DFT results

[SevenNet-l3i5+D3(BJ) (machine-learned potential)] Mg₄Ti₂SiGeO₁₂ (space group R3, No. 146): formation energy = -2.74 eV/atom
[DFT-PBE] Pt2Mo-type VNi₂: formation energy = -0.25 eV/atom
[MACE-MPA-0+D3(BJ) (machine-learned potential)] rhombohedral K2Sn2O3 (space group R-3m): formation energy = -1.63 eV/atom
[DFT-PBEsol] LaWB4 (space group Cmmm): formation energy = -0.49 eV/atom